Compound	System	Theory	Remark	Barrier height for the reverse reaction [eV]
a regular Si-O bond near the interface of HfO2/nitrided SiO2 on Si(001)	1.4 Å into the amorphous SiO2 from interface 2, the first interface of SiO2 with HfO2, total charge 0, reaction: Si-O + H2O → Si-OH + H-O	HISS	one path at one site in one model; not checked against measurements	0.38